Computed values

CsN₂Nb (Fd3̄m, cubic) by HSE06 => calculated bandgap 2.60 eV
RaBaCu4As4 (Cmmm) by r2SCAN => smallest principal plasma frequency 3.23 eV, largest plasma energy ħω_p along any direction 4.58 eV, rms group velocity of electrons at the Fermi energy 5.29 10⁵ m/s, ρλ product 15.8 10⁻¹⁶ Ω m², (ρλ)_min (best transport axis) 13.2 10⁻¹⁶ Ω m², (ρλ)_max (worst axis) 24.8 10⁻¹⁶ Ω m²